DFT results

At the r2SCAN level, BaSr2Ca4 (P3m1) shows a density of states within about 0.4 eV of the Fermi level of 1.286 states/eV per atom. According to PBEsol, Fe2Co3Ge (P-3m1) has an energy of formation of -0.14 eV/atom. According to r2SCAN+D3(BJ)-ATM, a Zn_Hg center in Sr2HgO2Br2 (C2/m) (1-in-4 replacement) has a substitution energy of -1.54 eV. According to r2SCAN+SOC, the (110) NbV2Mo surface (P4/mmm) (8.7 Å thick layer) has a work function of 4.58 eV. At the HSE06 level, the (10-10) In2GaAs2Sb surface (P-3m1) (6.8 Å thick layer) (remark: doubtful) shows a density of states within about 0.2 eV of the Fermi level of 0.296 states/eV per atom. According to HSE06, the (110) Sr3Ca4Zn surface (P4/mmm) (11.0 Å thick layer) has a work function of 2.68 eV. At the r2SCAN level, a V_Al^{×} center in Sc6Al2CN (Fm-3m) (40-atom supercell, referenced to the pure elements) shows a defect formation energy of 4.23 eV. At the r2SCAN-L level, a V_Mo^{×} center (site 3 of 3) in NbMo7 (R-3m) (Mo-rich limit, 32-atom supercell) (remark: doubtful: it includes the strain energy of another functional's geometry) shows a defect formation energy of 3.34 eV.